DFT results

TiN(001)/m-HfO$_{2}$(010)/TiN(001) (+3.7 O/nm²), N atom (bonded to 4 Ti at 1.98 to 2.19 Å and 1 La at 2.50 Å; bonded to the added La; in the electrode's outer plane) at La on Ti's site (0.5 Å outside the electrode's outer plane) in a stack
functional: LAK ΔSCF on r2SCAN geometries
remark: atoms' shifts narrowly missed their lab check; one small model of the interface
core-level N 1s binding energy (from the Fermi level, calibrated to one measured line): 396.03 eV
core-level N 1s binding-energy shift (relative to the mean line inside the electrode without the defect): -1.06 eV

clean monoclinic HfO$_{2}$($\bar{1}$11) slab, N atom (in C4H12NSi; bonded to 2 C and Si, and to Hf of the surface) of reacted SiMe2(NMe2)2 (split into C4H12NSi (on Hf and O) and C2H6N (on Hf)), coverage 0.76 per nm²
functional: r2SCAN ΔSCF on r2SCAN+rVV10 geometries
remark: its lab check passed, but had no case like this; other products may be lower
core-level N 1s binding energy (from the vacuum level of the adsorbate-free surface, calibrated to one measured line): 404.62 eV

clean TiN(100), N atom (in C4H12NSi; bonded to 2 C and Si, and to Ti of the surface) of the adsorbed product of the step SiMe2(NMe2)2 → SiMe2(NMe2)* + NMe2*, coverage 0.86 per nm²
functional: PBEsol ΔSCF on r2SCAN+rVV10 geometries
remark: its lab check passed, but had no case like this; the product may have lower forms; the hole is probably overscreened in this small cell
core-level N 1s binding energy (from the Fermi level, calibrated to one measured line): 399.51 eV
core-level N 1s binding-energy shift (relative to the substrate's own line): 2.08 eV

Ru(0001) surface with a monolayer of hydrogen adsorbed at fcc hollow sites, N atom (in C11H24N3Zr, which has no bond to the surface; bonded to 2 C and Zr; one of 2 alike) of reacted ZrCp(NMe2)3 (turned into C11H24N3Zr (with H from the slab, with no bond to the surface)), coverage 0.99 per nm²
functional: RPBE ΔSCF on r2SCAN+rVV10 geometries
remark: its lab check passed, but had no case like this; other products may be lower; the hole is probably overscreened in this small cell; a charge-transfer final state, so the main line may lie higher
core-level N 1s binding energy (from the Fermi level, calibrated to one measured line): 399.22 eV

amorphous SiO2 with 4.1 OH per nm², N atom (in a molecule with no bond to the surface; bonded to H and 2 C) of intact adsorbed pyrrole, coverage 0.69 per nm²
functional: PBEsol ΔSCF on r2SCAN+rVV10 geometries
remark: its lab check passed, but had no case like this; one small patch, and a learned potential made the glass; the surface is metastable, as it has a lower form
core-level N 1s binding energy (from the vacuum level of the adsorbate-free surface, calibrated to one measured line): 406.10 eV

β-Si3N4(0001) with 6.0 NH2 and 6.0 NH per nm², surface N atom (bonded to 2 H and Si, and to Al of the adsorbate; donating an H bond to N; level with the adsorbate-free surface's top heavy atom; one of 2 alike) beside the adsorbed product of the step N-H* + AlMe2Cl → N-AlMeCl* + CH4, coverage 0.67 per nm²
functional: PBEsol ΔSCF on r2SCAN+rVV10 geometries
remark: its lab check passed, but had no case like this; the product may have lower forms
core-level N 1s binding energy (from the vacuum level of the adsorbate-free surface, calibrated to one measured line): 402.77 eV
core-level N 1s binding-energy shift (relative to the substrate's own line): 2.22 eV

θ-TaN(0001), with a full layer of NH in the places of the next N, surface N atom (bonded to 6 Ta; 2.7 Å below the surface's top heavy atom; one of 12 alike)
functional: RPBE ΔSCF on r2SCAN+rVV10 geometries
remark: its lab check passed, but had no case like this; an idealized termination; the slab is probably too thin, so it may be 0.4 eV off
core-level N 1s binding energy (from the Fermi level, calibrated to one measured line): 397.29 eV
core-level N 1s binding-energy shift (relative to the substrate's own line): -0.73 eV

clean GaN(10$\bar{1}$0), surface N atom (bonded to 3 Ga, and to C of the adsorbate; 0.1 Å above the adsorbate-free surface's top heavy atom) beside reacted InMe3 (split into CH3In (on Ga and N), CH3 (on N) and CH3 (on Ga)), coverage 1.01 per nm²
functional: PBEsol ΔSCF on r2SCAN+rVV10 geometries
remark: its lab check passed, but had no case like this; other products may be lower
core-level N 1s binding energy (from the vacuum level of the adsorbate-free surface, calibrated to one measured line): 403.02 eV
core-level N 1s binding-energy shift (relative to the substrate's own line): 0.94 eV

amorphous layers of HfO$_{2}$ and SiO$_{2}$ between TiN(001) contacts with 1.7 × 10¹⁴ cm⁻² of additional oxygen, N atom (bonded to 6 Ti at 2.00 to 2.21 Å; bonded to the added Ti; in the electrode's outer plane against the amorphous HfO2) at Ti on Hf's site (2.1 Å into the amorphous HfO2 from the electrode's outer plane) in a stack
functional: LAK ΔSCF on r2SCAN geometries
remark: atoms' shifts narrowly missed their lab check; one small model of the interface; includes a wider rearrangement of the stack
core-level N 1s binding energy (from the Fermi level, calibrated to one measured line): 397.28 eV
core-level N 1s binding-energy shift (relative to the mean line inside the electrode without the defect): 0.16 eV

bare a-InGaZnO$_{4}$, N atom (bonded to 2 C and Ta, and to Ga of the surface) of intact adsorbed Ta(NMe2)5, coverage 0.86 per nm²
functional: PBEsol ΔSCF on r2SCAN+rVV10 geometries
remark: its lab check passed, but had no case like this; one small patch, and a learned potential made the glass; partly dissociated, with a bond stretched by over 18%; at best metastable, as a reacted form is lower; a bond of the surface opens
core-level N 1s binding energy (from the vacuum level of the adsorbate-free surface, calibrated to one measured line): 404.29 eV

bare Rh(111), N atom (bonded to H, C and N, and to Rh of the surface) of intact adsorbed benzotriazole, coverage 1.01 per nm²
functional: RPBE ΔSCF on r2SCAN+rVV10 geometries
remark: its lab check passed, but had no case like this
core-level N 1s binding energy (from the Fermi level, calibrated to one measured line): 400.26 eV

(111)-oriented CoSi$_{2}$ with a bare surface ending in the atomic planes Si, Co, Si, N atom (bonded to O, and to 2 Si and Co of the surface) of intact adsorbed NO, coverage 0.91 per nm²
functional: PBEsol ΔSCF on r2SCAN+rVV10 geometries
remark: its lab check passed, but had no case like this
core-level N 1s binding energy (from the Fermi level, calibrated to one measured line): 399.17 eV

AlN(0001), with NH2 on three in four of the top Al atoms and NH3 on the rest, surface N atom (bonded to 2 H and Al, and to Mo of the adsorbate; accepting an H bond from N, donating 2 H bonds to N; 0.2 Å above the adsorbate-free surface's top heavy atom) beside intact adsorbed MoO2Cl2, coverage 1.00 per nm²
functional: HSE06 ΔSCF on r2SCAN+rVV10 geometries
remark: its lab check passed, but had no case like this; the slab has an unscreened polarization field; the slab's own field lowers the top's lines by roughly 0.55 eV against the substrate's
core-level N 1s binding energy (from the vacuum level of the adsorbate-free surface, calibrated to one measured line): 401.89 eV
core-level N 1s binding-energy shift (relative to the substrate's own line): 1.13 eV

Ir(111) with a quarter monolayer of O adsorbed at fcc hollows in a (2×2) pattern, N atom (bonded to 2 C and Ta; N-C 1.45 to 1.46 Å, N-Ta 2.04 Å; one of 2 alike) of intact adsorbed Ta(NMe2)5, coverage 0.98 per nm²
functional: PBEsol ΔSCF on r2SCAN+rVV10 geometries
remark: its lab check passed, but had no case like this; at best metastable, as a reacted form is lower; the hole is probably overscreened in this small cell
core-level N 1s binding energy (from the Fermi level, calibrated to one measured line): 397.90 eV

hydroxylated (0001) surface of α-Al$_{2}$O$_{3}$ with a bridging OH density of 15.3 nm⁻², N atom (in C4H12NSi; bonded to 2 C and Si; accepting an H bond from O) of the adsorbed product of the step O-H* + SiH2(NEt2)2 → O-SiH2(NEt2)* + HNEt2, coverage 0.73 per nm²
functional: HSE06 ΔSCF on r2SCAN+rVV10 geometries
remark: its lab check passed, but had no case like this; the product may have lower forms
core-level N 1s binding energy (from the vacuum level of the adsorbate-free surface, calibrated to one measured line): 402.83 eV

Si(100)-(2×1) with the dangling bond of every dimer atom saturated by one H, N atom (in C6H18N3Ti; bonded to 2 C and Ti; one of 3 alike) of the adsorbed product of the step Si-H* + Ti(NMe2)4 → Si-Ti(NMe2)3* + HNMe2, coverage 0.85 per nm²
functional: r2SCAN ΔSCF on r2SCAN+rVV10 geometries
remark: its lab check passed, but had no case like this; the product may have lower forms
core-level N 1s binding energy (from the vacuum level of the adsorbate-free surface, calibrated to one measured line): 402.96 eV